crystal; system; functional; remark; result
Ti(NH3)Br(ads) → TiBr(ads) + NH3(ads) on mixed-terminated (N/Ti) TiN(100); -; harmonic transition-state theory on rev-vdW-DF2; "this method missed its lab check on barriers; a lower minimum than the products' lies just after the saddle"; log10(k_rev/s⁻¹) at 300 °C, per site at unit coverages 10.8
conversion of adsorbed BH3 and adsorbed fluorine into adsorbed BH2 and adsorbed HF on Ru(0001); -; rev-vdW-DF2; -; "boron-hydrogen distance in the activated complex (bond being broken) 1.69 Å; H-F bond length in the transition state (forming bond) 1.27 Å; imaginary frequency of the transition state (magnitude, rigid slab) 1200 1/cm; total net Bader charge of the adsorbed species in the TS geometry -0.57 e; ZPE correction to E_a,fwd -0.11 eV"
organosilicate glass (SiCOH) with CH3/Si = 1/3 (Si30C10O55H30 model); one CH4 molecule, closest guest–host pair H···H at 2.15 Å, in one cell's bottleneck centred 1.16 Å from the nearest atom of the glass without the guest; r²SCAN+rVV10; the glass is a bond-switching model; "hopping distance for the barrier crossing 6.1 Å; maximum net host-atom displacement Δr_max for the jump 2.1 Å; barrier height of that single hop above the higher of its two minima, at coarser numerical settings 0.27 eV; migration energy E_m for that individual jump from its deeper side, computed with coarser settings 0.94 eV"
gaseous Ru(chd)(CO)3; 10 Pa in 100 Pa of N2, chd: 1,3-cyclohexadiene; unimolecular rate theory on r²SCAN-D4//PBE0-D3(BJ); "the same calculation in ωB97M-V missed its lab check on main-group rates; faster routes may be missing"; "decadic logarithm of the maximum total rate coefficient for single-step unimolecular decomposition in s⁻¹ at 100 °C -7.0; decadic logarithm of the maximum total rate coefficient for single-step unimolecular decomposition in s⁻¹ at 200 °C -1.6; decadic logarithm of the maximum total rate coefficient for single-step unimolecular decomposition in s⁻¹ at 300 °C 1.9; decadic logarithm of the maximum total rate coefficient for single-step unimolecular decomposition in s⁻¹ at 400 °C 4.3; temperature giving an upper bound of 0.01 s⁻¹ on the total first-order rate constant for one-step unimolecular decomposition 190 °C"
tetragonal (P42/nmc) Hf0.5Zr0.5O2 with Mg on 3.12% of the cation sites and compensating vacancies on 1.56% of the O sites; clamped to the polar phase's (001) plane at -2% biaxial strain, in its own lowest orientation, one quasi-random Zr16Hf15MgO63 cell; DFT (LDA); the same calculation in r2SCAN+rVV10 missed its lab check; "orientationally averaged static dielectric constant, clamped cell 42.4; through-thickness static dielectric constant κ at constant strain, for a film with its fourfold axis along the normal 19.8; minimum principal value of the static relative permittivity tensor at fixed strain 19.8; intermediate principal static dielectric constant (strain-clamped) 48.1; highest principal component of the static clamped-strain permittivity 59.4"
an O vacancy near the interface of monoclinic ZrO2(001) on amorphous SiO2; 0.6 Å into the amorphous SiO2 from interface 1, at a site bonded to 1 Si + 1 Zr; DFT-HSE06; "one site in one model; a metastable level; this method missed its lab check"; "vertical +2→+1 transition level above the VBM of monoclinic ZrO2 5.29 eV; Franck-Condon relaxation energy in charge state +1 after the vertical transition from +2 0.80 eV; vertical +1→+2 transition level above the VBM of monoclinic ZrO2 3.35 eV; Franck-Condon relaxation energy in charge state +2 after the vertical transition from +1 1.14 eV; mass-weighted displacement ΔQ between charge states +2 and +1 2.6 amu^½ Å"
otherwise H-covered Si(001)-2×1; band of the Ge-H stretch of GeH bonded to Ge and two Si (one mode per cell) at the reacting site after the step H2O(g) → OH* + H* (at the two atoms of one dimer (bare Ge and bare Ge)), 2.4 nm² cell; DFT-PBEsol; "not checked against measurements; the product may have lower forms"; absolute IR intensity A per cell (E-field perpendicular to the surface) 21 km/mol
diboron trioxide-I; -; r²SCAN+rVV10//rev-vdW-DF2; "not checked against measurements; has imaginary modes"; "ΔG_f at T = 200 °C, p(O2) = 1 bar (harmonic, reference states: α-B, O2 gas) -2.280 eV/atom; ΔG_f at T = 300 °C, p(O2) = 1 bar (harmonic, reference states: α-B, O2 gas) -2.226 eV/atom; ΔG_f at T = 400 °C, p(O2) = 1 bar (harmonic, reference states: α-B, O2 gas) -2.172 eV/atom"
cyclo[CH(CH2CH3)CH2CH2CH2CH2](ads) on Rh(111); -; r²SCAN+rVV10//rev-vdW-DF2; "the same calculation in rev-vdW-DF2 missed its lab check on binding energies; the slab's lower magnetic state isn't used"; "harmonic ΔG_ads at 200 °C, 10 Pa 0.09 eV; harmonic ΔG_ads at 300 °C, 10 Pa 0.35 eV; harmonic ΔG_ads at 400 °C, 10 Pa 0.60 eV"
polar orthorhombic (Pca21) Hf0.5Zr0.5O2 with Sc on 6.25% of the cation sites and compensating vacancies on 1.56% of the O sites; (111) film at -1% biaxial strain, one quasi-random Hf15Zr15Sc2O63 cell, uniform polarization reversal with the polar and spacer layers swapping roles; DFT-r2SCAN; not checked against measurements; "switching barrier E_b 54.1 meV per formula unit; energy difference between the reversed and initial states at fixed dopant positions 15.5 meV per formula unit; spontaneous polarization P_s (half the switched charge along c) 50.8 μC/cm²"
low-density amorphous InGaZnO4 (5.53 g/cm³); "Zn atom (bonded to 4 O; 3.98 Å from the defect) at an O vacancy (charge 0; the missing O was bonded to 2 In and 1 Ga; nearest metals In at 1.9 Å, In at 2.0 Å, Ga at 2.9 Å, Zn at 3.9 Å and Zn at 4.0 Å)"; DFT-r2SCAN; "not checked against measurements; a learned potential made the glass; with the core hole its sign may differ"; "initial-state contribution to the Zn 1s binding energy shift from the average over Zn atoms in the defect-free film 0.22 eV; Zn 1s binding energy shift in the initial-state approximation, relative to the same atom without the defect -0.02 eV"
t-Hf0.5Zr0.5O2:Sr (P42/nmc) with 3.12% Sr on the cation sublattice and 1.56% charge-compensating V_O on the O sublattice; fully relaxed, single Zr16Hf15SrO63 SQS; DFT-r2SCAN; "not checked against measurements; the tetragonal cell is distorted, and is tetragonal only on average"; "smallest of the three pseudocubic lattice parameters 5.109 Å; intermediate pseudocubic lattice parameter 5.110 Å; maximum pseudocubic lattice parameter 5.214 Å"